First-principles data

wurtzite cobaltous oxide [P63mc, hexagonal]
functional: r2SCAN+U
1D u_rms(Co) at 0 K: 0.044 Å
1D u_rms(O) at 0 K: 0.056 Å